Calculated properties

alpha-Al2O3 (R-3c), Rh_i defect, net spin 0 μB at charge +3 and 1 μB at charge +2, in a metastable form at charge +3 by HISS (remark: such barriers missed their lab check, and real ones can be far lower) => Marcus activation energy for electron capture by the defect in charge state +3 2.14 eV, hole capture barrier Eb (classical, CCD, initial charge state q = +2) 0.74 eV, Marcus activation energy for hole capture by the defect in charge state +2 0.58 eV